First-principles data

crystal & system & method & remark & result \\
\hline
antipolar Pbca-ZrO2 with 12.5% of the host cations replaced by aluminum and 3.12% of the oxygen sites left vacant to compensate & in-plane cell vectors of the polar phase's (111) plane scaled by +2% biaxial strain, own orientation of lowest energy, one special quasi-random Zr28Al4O62 cell & HSE06 on r2SCAN+rVV10 geometries & not checked against measurements; the polar phase is strongly distorted; the antipolar phase is strongly distorted & energy relative to the polar Pca21 film 39.0 meV per formula unit \\
amorphous In-Zn-O with In:Zn = 1:3 & O atom (neighbours Zn at 1.90 Å (which has 4 O), Zn at 1.92 Å (4 O), Zn at 2.01 Å (4 O), Zn at 2.06 Å (5 O)), quenched, defect-free, sample ID 5, 1 eV broadening applied, energy calibrant: measured ZnO peak & LAK with a full core hole on r2SCAN geometries & not checked against measurements; a learned potential made the glass & peak cross-section of the O K-edge absorption (1st of 3 peaks) 1.23 Mb; peak cross-section of the O K-edge absorption (2nd of 3 peaks) 0.56 Mb; peak cross-section of the O K-edge absorption (3rd of 3 peaks) 0.48 Mb \\